Calculated properties

Compound & Case & Method & Remark & Result \\
\hline
gaseous ZrCpMe2⁻ & singlet, anion of: (cyclopentadienyl)dimethylzirconium & ωB97X-D3(BJ) & a ground state's spin is unsure & ZPVE 4.047 eV \\
gaseous InF3 & name: indium trifluoride & ωB97X-D3(BJ) & - & ZPVE 0.141 eV \\
gaseous GaMeCl & name: chloro(methyl)gallium & ωB97X-D3(BJ) & - & ZPVE 0.991 eV; lowest normal-mode frequency (harmonic) 65 cm-1; highest harmonic frequency ω$_{max}$ 3187 cm-1 \\
gaseous W(CO)2(PH3)⁻ & doublet, anion of: dicarbonyl(phosphine)tungsten & ωB97X-D3(BJ) & - & ZPVE 1.211 eV \\
gaseous BCl2(OH2)⁺ & singlet, cation of: aquadichloroboron & ωB97X-D3(BJ) & - & ZPVE 0.893 eV; lowest normal-mode frequency (harmonic) 266 cm-1; highest harmonic frequency ω$_{max}$ 3760 cm-1 \\
gaseous styrene⁺ & doublet, cation of: styrene & ωB97X-D3(BJ) & - & ZPVE 3.654 eV \\
gaseous Ru(CO)4(NH3)⁻ & doublet, in loosely held pieces, anion of: amminetetracarbonylruthenium & ωB97X-D3(BJ) & - & ZPVE 1.831 eV \\
gaseous Mo(NtBu)2(NMe2)2 & name: bis(tert-butylimido)bis(dimethylamido)molybdenum & ωB97X-D3(BJ) & - & ZPVE 11.417 eV \\
gaseous MoCp2(NH2)2 & name: diamidobis(cyclopentadienyl)molybdenum & ωB97X-D3(BJ) & - & ZPVE 6.121 eV \\
gaseous HfCl3(dmp) & name: trichloro(3-dimethylaminopropyl)hafnium & ωB97X-D3(BJ) & - & ZPVE 4.714 eV \\
gaseous GeFI3 & name: fluorotriiodogermane & ωB97X-D3(BJ) & - & ZPVE 0.131 eV; lowest normal-mode frequency (harmonic) 64 cm-1; highest harmonic frequency ω$_{max}$ 715 cm-1 \\
gaseous BiBr⁻ & doublet, anion of: bismuth monobromide & ωB97X-D3(BJ) & - & ZPVE 0.012 eV; ω$_{e}$ 189 cm-1 \\
gaseous MoCl(OMe) & name: chloro(methoxo)molybdenum & ωB97X-D3(BJ) & - & ZPVE 1.158 eV; lowest normal-mode frequency (harmonic) 66 cm-1; highest harmonic frequency ω$_{max}$ 3120 cm-1 \\
gaseous MoO3⁺ & doublet, cation of: molybdenum trioxide & ωB97X-D3(BJ) & - & ZPVE 0.233 eV \\
gaseous NbO(OMe)⁺ & doublet, cation of: methoxooxoniobium & ωB97X-D3(BJ) & - & ZPVE 1.228 eV; lowest normal-mode frequency (harmonic) 91 cm-1; highest harmonic frequency ω$_{max}$ 3193 cm-1 \\
gaseous Rh(CO)(CNMe)⁺ & singlet, cation of: carbonyl(methyl isocyanide)rhodium & ωB97X-D3(BJ) & a ground state's spin is unsure & ZPVE 1.543 eV \\
gaseous HfCpCl3⁻ & doublet, anion of: trichloro(cyclopentadienyl)hafnium & ωB97X-D3(BJ) & - & ZPVE 2.346 eV \\
gaseous GaMe2(NMe2)⁻ & doublet, anion of: (dimethylamido)dimethylgallium & ωB97X-D3(BJ) & the ion is at best metastable & ZPVE 4.112 eV \\
gaseous RhBr(CO)⁻ & doublet, anion of: bromo(carbonyl)rhodium & ωB97X-D3(BJ) & - & ZPVE 0.234 eV; lowest normal-mode frequency (harmonic) 62 cm-1; highest harmonic frequency ω$_{max}$ 2014 cm-1 \\
gaseous SnPhCl3 & name: trichloro(phenyl)tin & ωB97X-D3(BJ) & - & ZPVE 2.594 eV \\
gaseous GaCl(NMe2)2⁺ & doublet, cation of: chlorobis(dimethylamido)gallium & ωB97X-D3(BJ) & - & ZPVE 4.505 eV \\
gaseous AuMe(C2H4) & name: (ethylene)(methyl)gold & ωB97X-D3(BJ) & - & ZPVE 2.451 eV \\
gaseous Ru(CO)4(PH3)⁺ & doublet, cation of: tetracarbonyl(phosphine)ruthenium & ωB97X-D3(BJ) & - & ZPVE 1.696 eV \\
gaseous AlBrI2⁺ & doublet, cation of: bromodiiodoaluminium & ωB97X-D3(BJ) & - & ZPVE 0.087 eV \\